First-principles data

Compound, Symmetry, System, Theory, Remark, Work function [eV], measured
CuO(101) surface, "P4₂/mmc, no. 131", 7.7 Å slab, WC, -, 5.52, "CuO (C2/c): work function 5.34 eV (photoelectric threshold of semiconductor, surface possibly not fully clean)"
MoP(11-20) surface, "P-6m2, no. 187", 8.0 Å slab, DFT-PBE, -, 4.67, -
IrPtGe₂(100) surface, "Pmn2₁, no. 31", 7.4 Å slab, DFT-PBEsol, -, 4.81, -
kagome FeGe(10-10) surface, -, 5.7 Å slab, DFT-PBE, -, 4.44, -
L10 FeNi(110) surface, "P4/mmm, no. 123", 5.2 Å slab, AM05, -, 4.30, -
TaS₂, -, 2D form, DFT-r2SCAN, -, 6.05, -
NbW, Cmmm, "(100) surface, 6.4 Å film", DFT-PBEsol, -, 3.96, -
rutile VO₂(001) surface, "P4₂/mnm, no. 136", 5.6 Å slab, DFT-PBEsol, -, 4.81, VO2 (P21/c): work function 4.81 eV
InSbTe3, -, "neutral Te vacancy (next to 2 In and 1 Sb) in a sheet, 20-atom cell", DFT-r2SCAN, -, 4.70, -
CdI2-type FeCl₂, -, "2D form, 4 layers thick", DFT (LDA), -, 5.35, -
NiAs-type CrSb(11-20) surface, "P6₃/mmc, no. 194", 6.0 Å slab, revPBE, -, 4.21, -
ordered Zr₀.₅Ti₀.₅Se₂, "P2/m, no. 10", "2D form, number of layers: 1", DFT (LDA), doubtful, 5.54, -
IrNiGaBi(100) surface, "Pmn2₁, no. 31", 7.8 Å slab, DFT-r2SCAN, -, 4.33, -
Hg₂PBr, "R3m, no. 160", "2D form, number of layers: 1", PBE+D4, doubtful, 3.90, -
PdPb₂(101) surface, "I4/mcm, no. 140", 4.4 Å slab, DFT-PBEsol, -, 4.14, -
Mo, -, "(001)-oriented slab, ~8 Å thick, outermost Mo replaced by W", DFT-PBE, -, 4.24, -
face-centered cubic Ti(110) surface, -, 14.3 Å slab, WC, -, 2.67, "Ti (hcp, P63/mmc): work function 4.33 eV"
SnSSe, -, "fluorine replacing sulfur (FS) in a sheet, with 25% fluorine", DFT (LDA), doubtful, 5.38, -
CoNiGeSi, Pmc21, "(010) surface, 5.9 Å film", AM05, -, 3.93, -
HfSeTe, P3m1, "sheet, 3 layers", PBE+D3(BJ), doubtful, 4.76, -
TaSnS₂Se₂, "P2/m, no. 10", "2D form, 2 layers thick", DFT (LDA), -, 5.64, -
CoCuSi₂(010) surface, "Pmc2₁, no. 26", 16.9 Å slab, DFT-PBE, -, 3.98, -
CrSi₂(0001) surface, "P6₄22, no. 181", 6.3 Å slab, DFT (LDA), -, 4.50, CrSi2 (P6222): work function 3.9 eV (approximate mid-value of reported values)
rock-salt InTe(001) surface, -, 12.6 Å slab, PW91, -, 4.38, -